DFT results

| Compound | Symmetry | System | Method | Remark | Result |
|---|---|---|---|---|---|
| Cu2SiTe2Se | Cmc21 | - | r2SCAN | - | density 5.62 g/cm^3; decomposition energy ΔE$_d$ (compound minus competing phases) 63 meV atom⁻¹; cohesion energy 3.41 eV/atom |
| ZnLi$_2$SiSe$_2$S$_2$ | Pmn2$_1$ | - | r2SCAN | - | computed direct band gap 3.19 eV |
| Ba-Ti-Bi compound Ba$_4$TiBi$_4$ | P-43n | (100) face | r²SCAN+rVV10 | may be polar | surface formation energy 0.55 J/m^2 |
| Ta$_2$MnCu$_3$K$_6$Se$_4$S$_8$ | Fddd | - | r²SCANh | - | computed direct band gap 1.25 eV; computed band gap with SOC 1.20 eV; density 3.64 g/cm^3; decomposition energy ΔE$_d$ (compound minus competing phases) 46 meV atom⁻¹ |
| Ni-Cu-Al compound Ni$_2$CuAl | P-3m1 | (0001) face, slab: large | r2SCAN | - | ΔE_C* (r2SCAN) 4.20 eV; r2SCAN-calculated adsorption energy E$_{ads}$ for CH$_3$ 0.60 eV; r2SCAN adsorption energy of C relative to that of CH$_3$ 3.60 eV |
| orthorhombic calcium silicon nitride | - | - | r²SCAN+rVV10 | - | G 88 GPa; elastic modulus 221 GPa |
| Cr2CN | P-6m2 | - | r2SCAN | - | G 279 GPa; elastic modulus 668 GPa |
| Sr-åkermanite (strontium magnesium disilicate) | - | - | r²SCAN+U, at the ground state's structure | - | Ce(III) 5d level depth below E$_C$ (est.) 0.73 eV |
| SnZn$_2$GeN$_4$ | Pmn2$_1$ | - | HSE06 | - | computed direct band gap 1.97 eV; computed band gap with SOC 1.97 eV |
| Hg$_2$AgBS$_4$ | Pmn2$_1$ | - | G0W0@r²SCAN | - | computed E$_g$ (G0W0) 1.70 eV |
| ZnBi$_2$Te$_2$S$_2$ | R-3m | - | r²SCAN+rVV10 | - | density 6.70 g/cm^3; decomposition energy ΔE$_d$ (compound minus competing phases) 77 meV atom⁻¹; cohesion energy 3.01 eV/atom |
| NdSc$_7$Hf$_8$N$_{16}$ (neodymium scandium hafnium nitride) | R-3m | compare: mixture | PBEsol against the same mixture relaxed again | - | PBEsol decomposition energy ΔE$_{decomp}$ (compound minus competing-phase mixture) 30 meV atom⁻¹ |